{"formula": "CF2 on clean β-Ga2O3(010)", "case": "coverage 0.73 per nm², intact", "xc": "r2SCAN+rVV10", "remark": "the surface is metastable, as it has a lower form; at best metastable, as a reacted form is lower in r2SCAN+rVV10; a bond of the surface opens", "deformation energy of the surface [eV]": 2.72, "adsorbate deformation energy [eV]": 0.17, "ΔE_int of the deformed adsorbate and slab [eV]": -5.56, "nonlocal correlation contribution to the adsorption energy (dispersion) [eV]": -0.15, "ΔZPVE upon adsorption [eV]": 0.12, "ω_max of the adsorbate (harmonic) [cm⁻¹]": 1078}